[GGA-PBEsol] rhombohedral Sb, at 3 GPa: lattice constant a = 4.273 Å, lattice constant c = 10.70 Å, density = 7.170 g/cm³, mean distance to the nearest neighbour = 2.912 Å, shortest distance from Sb to its first shell of neighbours = 2.912 Å, longest distance from Sb to its first shell of neighbours = 2.912 Å [experimental value: Sb (A7, alpha-arsenic type, R-3m) at ambient pressure: a = 4.3, c = 11.252 Å; Sb (grey, R-3m) at ambient pressure: density 6.68 g/cm³ (293 K)]